DFT results

formula & space group & method & remark & result \\
\hline
Li2Zr(PO4)2 & P-3 & r2SCAN & - & conduction-band density-of-states effective mass 22 m_0; N$_C$ (300 K) 2.5e+21 per cm³; energy separation between the two lowest conduction bands 0.00 eV; effective hole mass 6.4 m_0; m$_h$* (DOS) 8.7 m_0; effective density of states for holes at T = 300 K 6.5e+20 per cm³ \\
LiHfO$_5$P & C2/c, #15 & r2SCAN & - & hole effective mass along the c axis 0.28 m_0 \\
FeMn & Imma, #74 & r2SCAN & - & Re ε$_r$ at 633 nm wavelength -4.1; dielectric loss factor ε″ at 633 nm wavelength 24 \\
Zn$_6$AuHf$_2$ & P$\bar{3}$m1, #164 & r2SCAN & - & mean atoms-in-molecules (AIM) basin volume for Hf 16.3 Å³; mean atoms-in-molecules (AIM) basin volume for Au 21.5 Å³; mean atoms-in-molecules (AIM) basin volume for Zn 15.1 Å³ \\
HfZrS6 & Pm & r2SCAN+rVV10 & - & m$_e$*[010] 0.33 m_0; m$_e$* (2° from [100]) 1.2 m_0; conduction-band effective mass at 2° from the normal to the (001) plane 14 m_0 \\
AlPdTi$_2$ & P4/mmm, #123 & r2SCAN & - & number of 3d electrons per titanium atom in filled states 2.9; Ti 3d-band center vs. E$_F$ (occupied states) -1.65 eV; number of 4d electrons per palladium atom in filled states 9.2; Pd 4d-band center vs. E$_F$ (occupied states) -3.84 eV; number of 3p electrons per aluminum atom in filled states 2.5; Al 3p-band center vs. E$_F$ (occupied states) -2.85 eV \\
Ir$_3$Rh$_3$V$_2$ & Pm, #6 & r2SCAN & - & volume-normalized absorption cross section of a small nanosphere in water (400–700 nm) 5.3 μm²/μm³; volume-normalized absorption cross section of a small nanosphere in water (700–1350 nm) 2.1 μm²/μm³ \\
Al$_2$YbGe$_2$ & P$\bar{3}$m1, #164 & r2SCAN & metallic, and in good metals electrons carry most of the heat & bulk/shear modulus ratio 1.54; longitudinal elastic wave velocity (v$_l$) 4.63 km s⁻¹; transverse sound velocity 2.73 km s⁻¹; mean sound speed 3.02 km s⁻¹; characteristic Debye temperature Θ 327 K; κ$_{min}$ 0.74 W m-1 K-1 \\
PdTiSe4 & P2/m & r2SCAN+rVV10 & - & shear modulus G 17.3 GPa; Young's modulus E 44.6 GPa; Poisson ratio 0.29; calculated density 5.99 g/cc; B 26.8 GPa; elastic anisotropy index Aᵁ 3.7 \\
C22H18 & P-1 & r2SCAN+rVV10 & - & conduction-band density-of-states effective mass 2.5 m_0; N$_C$ (300 K) 1e+20 per cm³; energy separation between the two lowest conduction bands 0.63 eV; effective hole mass 7.3 m_0; m$_h$* (DOS) 9.7 m_0; effective density of states for holes at T = 300 K 7.5e+20 per cm³ \\
C$_{11}$H$_{14}$N$_2$O$_5$ & P$\bar{1}$, #2 & r2SCAN+rVV10 & - & mean Bader effective charge Q$_B$ of C 0.41 e; mean Bader effective charge Q$_B$ of H 0.08 e; mean Bader effective charge Q$_B$ of O -0.92 e; mean Bader effective charge Q$_B$ of N -0.50 e \\
cubic double perovskite cesium silver antimony iodide & - & r2SCAN+rVV10 & - & energy separation between the two highest valence bands 0.80 eV \\
WErO$_4$Br & P$\bar{1}$, #2 & r2SCAN & - & elastic tensor component C$_{11}$ 101 GPa; elastic tensor component C$_{12}$ 27.5 GPa; elastic tensor component C$_{13}$ 42.0 GPa; elastic tensor component C$_{22}$ 137 GPa; elastic tensor component C$_{23}$ 27.9 GPa; elastic tensor component C$_{33}$ 123 GPa \\
TiTaSe4 & P2/m & r2SCAN+rVV10 & - & bare Drude plasma energy 3.46 eV; lowest principal unscreened plasma frequency 1.16 eV; lowest plasmon energy 20.43 eV; solar absorptance α$_s$ (opaque) 59 %; T$_{vis}$ of a 10 nm film 59 %; spectral extent of optical hyperbolicity 0.23 eV \\
Y$_3$Ba$_2$S$_6$ & C2/m, #12 & r2SCAN+rVV10 & - & interband ε$_2$ at 3 eV 0.20; interband ε$_2$ at 5 eV 3.6 \\
PaBa$_2$Na$_3$Te$_6$ & C2/m, #12 & r2SCAN+rVV10 & - & electric field gradient V$_{zz}$ at Ba 3.21 ×10²¹ V/m²; EFG asymmetry (Ba) 0.26; magnitude of the Ba quadrupole coupling constant 18.3 MHz; highest ν$_{NQR}$(Ba) 9.27 MHz; electric field gradient V$_{zz}$ at Pa -5.84 ×10²¹ V/m²; EFG asymmetry (Pa) 0.48 \\
Ag$_7$Mg$_2$Sr$_3$ & R$\bar{3}$m, #166 & r2SCAN & - & elastic tensor component C$_{11}$ 71.0 GPa; elastic tensor component C$_{12}$ 41.7 GPa; elastic tensor component C$_{13}$ 37.6 GPa; elastic tensor component C$_{33}$ 85.9 GPa; elastic tensor component C$_{44}$ 17.0 GPa; elastic tensor component C$_{14}$ 3.7 GPa \\
FeV$_5$ & Cmmm, #65 & r2SCAN & - & cell volume per atom 13 Å³ per atom \\
InPd$_3$Sb$_8$ & R$\bar{3}$, #148 & r2SCAN+rVV10 & - & Drude plasma frequency 3.84 eV; Fermi-surface rms average of v$_F$ 5.45 ×10⁵ m/s; interconnect figure of merit ρλ 19.2 ×10⁻¹⁶ Ω m²; min. plasma freq. 3.78 eV; highest plasma frequency ω$_p$ in any direction 3.86 eV; best-axis ρλ 19.1 ×10⁻¹⁶ Ω m² \\
K3Y2InSe6 & C2/m & r2SCAN+rVV10 & - & computed min. direct gap 1.93 eV \\
Al$_4$Na$_3$KSe$_6$ & C2/m, #12 & r2SCAN+rVV10 & - & shortest Al–Se bond length 2.44 Å; shortest Na–Se bond length 2.90 Å; shortest K–Se bond length 3.34 Å \\
Ba2BeNpSe5 & Cmc21 & r2SCAN+rVV10 & - & electric field gradient V$_{zz}$ at Be -0.37 ×10²¹ V/m²; EFG asymmetry (Be) 0.29; magnitude of the Be quadrupole coupling constant 0.471 MHz; highest ν$_{NQR}$(Be) 0.239 MHz \\
MgCu2-type Ru$_2$Sm & - & r2SCAN & - & reflectance at a wavelength of 450 nm 66 %; reflectance at a wavelength of 550 nm 70 %; reflectance at a wavelength of 633 nm 75 %; reflectance at a wavelength of 650 nm 74 % \\
Rb3IrO2 & Pnnm & r2SCAN+rVV10 & - & electron effective mass 10.00 m_0 \\